cubic ZnSe(110) on a hexagonal InN(11-20) substrate by r2SCAN+rVV10 with HSE06 band edges -> valence band offset E_v(film) − E_v(substrate) 0.445 eV, conduction band offset E_c(film) − E_c(substrate) 2.10 eV
CaSnO3/Pb0.5Ba0.5SnO3 interface, strained to KTaO3 (001) by a dielectric-dependent hybrid+SOC (remark: this method failed a lab check: barrier for electrons) -> conduction band offset E_c(second layer) − E_c(first layer) -0.741 eV
fcc Cu(111) deposited on fluorite-type HgF2(111) by r2SCAN+rVV10 -> shortest nearest-neighbour distance across the interface 2.05 Å, interface dipole -1.39 eV
Ti(0001) on CaF2(110) (fluorite structure) by r2SCAN+rVV10 -> interfacial spacing d 2.21 Å
P6/mmm YCu5(10-10) on Fd-3m Ge(111), fit 2 by r2SCAN+rVV10 (remark: this method failed a lab check: work of separation) -> separation work 2.50 J/m²
Fe(110) on ZnWO4(010) (wolframite structure) by r2SCAN+rVV10 -> interfacial spacing d 1.72 Å
rhombohedral RbHoO2(10-14) on a monoclinic LaNbO4(22-1) substrate by r2SCAN+rVV10 with HSE06 band edges (remark: 4f levels left out) -> valence band offset E_v(film) − E_v(substrate) 0.370 eV, conduction band offset E_c(film) − E_c(substrate) 0.173 eV
In0.25Ga0.75As0.25Sb0.75/Al0.4375In0.5625As interface, strained to InP (001) by HSE06+SOC -> conduction band offset E_c(second layer) − E_c(first layer) -0.0709 eV, valence band offset E_v(first layer) − E_v(second layer) 0.961 eV, calculated energy gap of the first layer 0.403 eV, calculated energy gap of the second layer 1.29 eV
V/ZnSe(001) metal-semiconductor junction by r2SCAN with HSE06 band edges (remark: this method failed a lab check: a barrier's change between two contacts on one III–V crystal; this method failed a lab check: a barrier's change between two nitrides or other such compounds on Si or Ge) -> electron Schottky barrier 1.17 eV, hole Schottky barrier 1.12 eV
GeMoO4 [#12] by GGA-PBEsol -> ΔH_f -1.85 eV atom⁻¹
F-43m CdS(110) on Pnma LaYO3(100) by r2SCAN+rVV10 -> separation work 1.15 J/m², shortest nearest-neighbour distance across the interface 2.17 Å, interface dipole 0.906 eV
cubic CdS(100) deposited on cubic KMnF3(100) by r2SCAN+rVV10 -> separation work 0.730 J/m², shortest nearest-neighbour distance across the interface 2.31 Å, interface dipole 0.691 eV
V3WB2 [Amm2] by r²SCAN -> ΔH_f -0.60 eV atom⁻¹
Pnma YF3(111) on P42/mnm SnO2(100) by r2SCAN+rVV10 -> separation work 1.45 J/m², shortest nearest-neighbour distance across the interface 2.08 Å, interface dipole -0.741 eV
F-43m GaAs(110) on P63/mmc MoSe2(0001) by r2SCAN+rVV10 -> separation work 0.260 J/m², shortest nearest-neighbour distance across the interface 3.51 Å, interface dipole -0.0403 eV
Fm-3m PbTe(110) on F-43m CdTe(110), fit 2 by r2SCAN+rVV10 -> separation work 0.685 J/m², shortest nearest-neighbour distance across the interface 2.86 Å, interface dipole -0.378 eV
PtO2 on CdPSe3 by r2SCAN+rVV10 -> interface binding energy 15.4 meV/Å^2, vdW gap width 3.03 Å, interface dipole 0.189 eV
Sb3Hf on amorphous HfO2 by r²SCAN (remark: a learned potential made the glass) -> work function of the separated electrode 4.21 eV, unrelaxed work of adhesion 1.07 J/m²
monoclinic Nb6C5(021) deposited on hexagonal BN(0001) by r2SCAN+rVV10 -> shortest nearest-neighbour distance across the interface 2.48 Å, interface dipole 0.710 eV
4H-CdBr2(0001) [4H polytype] deposited on cubic GaAs(111)B by r2SCAN+rVV10 -> separation work 0.219 J/m², shortest nearest-neighbour distance across the interface 2.72 Å, interface dipole -0.719 eV
W4Ta3Zr [#229] by r²SCAN -> ΔH_f 0.03 eV atom⁻¹
Ti3P [#62] by GGA-PBEsol -> average volume per atom 15.1 Å³/atom
1L-PtSe2/1L-MoTe2 by HSE06 with r2SCAN's spin-orbit shift -> calculated energy gap of the bottom layer 1.37 eV, calculated energy gap of the top layer 1.74 eV
Fm-3m Ag(100) on Fm-3m TiN(100) by r2SCAN+rVV10 -> separation work 1.59 J/m², shortest nearest-neighbour distance across the interface 2.37 Å, contact potential difference (CPD) 1.42 eV
tetragonal Sr2Nb5O9(001) deposited on cubic CaO(100) by r2SCAN+rVV10 -> shortest nearest-neighbour distance across the interface 2.25 Å, interface dipole 1.09 eV
In6BeF8 [#216] by r2SCAN+rVV10 -> net spin moment 0.00 μ_B/atom
β-Ga1.75Al0.25O3/β-AlGaO3 interface, strained to β-Ga1.75Al0.25O3 (010) by a dielectric-dependent hybrid+SOC -> conduction band offset E_c(second layer) − E_c(first layer) 0.840 eV, calculated energy gap of the first layer 5.31 eV, calculated energy gap of the second layer 6.19 eV
pyrochlore La2Zr2O7(110) deposited on tetragonal BaSrTi2O6(100) [perovskite (110)] by r2SCAN+rVV10 -> separation work 1.05 J/m², shortest nearest-neighbour distance across the interface 1.84 Å, interface dipole -0.459 eV
tetragonal GeO2(100) deposited on monoclinic Zn2V2O7(110) by r2SCAN+rVV10 -> separation work 0.965 J/m², shortest nearest-neighbour distance across the interface 1.81 Å, interface dipole 0.328 eV
SiO2(100) (P4_12_12) on a CaFe2O4-type SrY2O4(001) substrate by r2SCAN+rVV10 with HSE06 band edges -> valence band offset E_v(film) − E_v(substrate) -1.02 eV, conduction band offset E_c(film) − E_c(substrate) 1.23 eV
TiS3 monolayer on a NbN(100) electrode by r2SCAN+rVV10 with HSE06 band edges (remark: the sheet didn't stay whole; this method failed a lab check: a barrier's change between two contacts, against spectra) -> electron Schottky barrier 0.204 eV, hole Schottky barrier 0.911 eV
Fm-3m NaF(100) on P21 HfZrO4(001) [ferroelectric hafnia (100)] by r2SCAN+rVV10 with HSE06 band edges -> valence band offset E_v(film) − E_v(substrate) -2.44 eV, conduction band offset E_c(film) − E_c(substrate) 0.678 eV